Simulation summary

## HgCd3GeTe6 (Cc), temperature: 300
Boltzmann equation in r²SCAN results
mean lattice thermal conductivity in r2SCAN at 300 K: 0.42 W/(m K)
lattice thermal conductivity in its worst direction at 300 K by the Boltzmann equation in r2SCAN: 0.40 W/(m K)
ratio of the best direction's lattice thermal conductivity to the worst's at 300 K by the Boltzmann equation in r2SCAN: 1.10
mean width of the phonons, as a share of their frequency, at 300 K by the Boltzmann equation in r2SCAN: 4.74 %
share of the lattice thermal conductivity that is tunnelling between modes at 300 K by the Boltzmann equation in r2SCAN: 25.55 %

## CsRbMgCd2Te4 (Pbam)
r²SCAN+rVV10 with the gap of HSE06, with independent particles results
film's extinction coefficient k at 248 nm: 1.67
film's refractive index n at 248 nm: 2.82

## TlOs3O9 (P6/mmm)
r²SCAN+rVV10 results
bulk modulus: 204 GPa

## TiVO4 (I41md)
r²SCAN+U results
volume: 10.1 Å³/atom